Computed values

At the r2SCAN+SOC level, Mg3IrAu2 in P4/mmm shows a density of states within about 0.4 eV of the Fermi level of 0.308 states/eV per atom.
According to r2SCAN meta-GGA, substitutional Cd on the Ge site (Cd_Ge) in chalcopyrite zinc germanium phosphide (25% Cd) has a lattice constant a of 5.433 Å, a lattice constant c of 11.07 Å, a mean distance from the doped site to its 4 nearest neighbours of 2.515 Å and a change in volume per atom of 2.633 %.